DFT results

Crystal	Symmetry	Case	Functional	Remark	Result
NTi	Fm-3m	open ledge along [11-2] on the (111) surface terminated by the N layer, unreconstructed single-layer step, from vicinal (243) with terrace width 8.9 Å, most stable edge termination in PBEsol at midpoint chemical potentials, its lowest-coordinated atom being 3-fold coordinated N, deficient by 1 N per period relative to the bulk and terraces	DFT (PBEsol)	the same calculation in r2SCAN+rVV10 missed its lab check; the unreconstructed terrace may be unstable against steps	E_step per period (μ halfway between the pure-element limits) -1738 meV; E_step per unit length (μ midway between the pure-element limits) -336.9 meV/Å; step energy per repeat unit under Ti-rich conditions (Δμ_Ti = 0 relative to elemental Ti) -3681 meV; step energy per repeat unit under N-rich conditions (Δμ_N = 0 relative to elemental N) 206 meV
W	Im-3m	step along [01-1] (that of faces tilted towards (111)) on the (211) surface, unreconstructed, one layer high, from the vicinal (433) surface with terraces 6.4 Å wide	r2SCAN+rVV10 on rescaled PBEsol geometries	this method missed its lab check; not converged with the slab's thickness or the k-mesh; depends on the convention for the terraces' area, here their perpendicular projection	step formation energy E_step per unit cell along the step 395 meV; ledge energy per unit length 88.2 meV/Å